- orthorhombic Pb2SO (space group Pmma): WC average volume per atom 22 Å^3/atom
- tetragonal Fe2MnB2 (space group P4/mbm): PBEsol second-order elastic constant C44 212.9 GPa, Poisson's ratio νH in the Hill approximation 0.265, isotropic aggregate VP 7.635 km s⁻¹, transverse acoustic velocity vT in polycrystalline form 4.319 km s⁻¹, elastic Debye temperature θD 704.0 K